When hexagonal SrFeSi (P-6m2) is calculated with DFT-r2SCAN, the magnetic moment per atom is 0.00 Bohr magnetons per atom.